First-principles data

CsLiPbSe2 (C2/m), (1 0 0) surface plane, slab thickness = 7.6 Å
functional: hybrid DFT (HSE06)
calculated minimum direct band gap: 2.365 eV

cubic boron monoarsenide (F-43m)
functional: LAK
calculated minimum direct band gap: 3.631 eV
experiment: smallest direct gap = 4.12 eV (298 K, ellipsometry)